Simulation summary

amorphous HfO2 with a surface fluorine density of 6.7 nm⁻², surface Hf atom (bonded to 5 O and F, and to Cl of the adsorbate; 3.2 Å below the adsorbate-free surface's top heavy atom) beside reacted MoO2Cl2 (split into ClMoO2 (on Hf and O) and Cl (on Hf)), at a coverage of 0.84/nm² by r2SCAN ΔSCF on r2SCAN+rVV10 geometries (remark: its lab check passed, but had no case like this; one small patch, and a learned potential made the glass; the surface is metastable, as it has a lower form; other products may be lower; less sure for a transition metal in a compound) => XPS chemical shift of Hf 4f7/2 from the substrate component 0.26 eV, initial-state component of the Hf 4f7/2 binding energy shift with respect to the substrate line 0.23 eV, core-hole screening contribution to the Hf 4f7/2 BE shift relative to the substrate signal 0.03 eV